Calculated properties

r2SCAN predicts that SrAuAl2 (Cmcm) has a nearest-neighbour Au–Al distance of 2.61 Å, a nearest-neighbour Sr–Al distance of 3.21 Å and a nearest-neighbour Sr–Au distance of 3.30 Å.